Computed values

compound & symmetry & system & method & result \\
\hline
chalcopyrite-type CuPN$_2$ & - & - & HSE06 & calculated E$_g$ (direct) 3.686 eV \\
Ga2AlPAs2 & P3m1 & at 2 GPa & HSE06 & calculated E$_g$ (direct) 2.164 eV \\
ZnSr$_4$S$_5$ & I4/mmm & - & GW (G0W0 from PBEsol) & calculated E$_g$ (direct) 2.704 eV \\
Zn$_3$Hg$_2$MgS$_6$ & P3m1 & pressurized to 1 GPa & HSE06 & calculated E$_g$ (direct) 1.878 eV \\
AlLuLi$_2$O$_4$ & I$\bar{4}$2m & - & HSE03 & calculated E$_g$ (direct) 6.408 eV \\
GeSi$_3$ & P2/m & -0.5% (010) biaxial strain & HISS & calculated E$_g$ (direct) 1.082 eV; strain energy E$_s$ 0.759 meV per atom; average in-plane normal stress (+ tensile, − compressive) -1.194 GPa \\
tungsten disilicide & P6$_4$22 & at the lattice parameters of MnSi$_2$ & HSE06 & calculated E$_g$ (direct) 1.301 eV \\
YBaF$_5$ & P4/mmm & -0.75% (001) biaxial strain & HISS & calculated E$_g$ (direct) 9.792 eV \\
K$_3$SbTe$_3$ & R3m & - & HSE06 & calculated E$_g$ (direct) 1.682 eV; m$_h$* (harmonic average over directions) 0.725 m_0 \\
Zn$_5$S$_4$Te & R3m & pressurized to 1.5 GPa & HSE06 & calculated E$_g$ (direct) 1.189 eV \\
Cd3S2Te & Imm2 & - & HISS & calculated E$_g$ (direct) 1.755 eV \\
Cd2Hg2ZnSe5 & R3m & - & r2SCAN0 & calculated E$_g$ (direct) 1.453 eV \\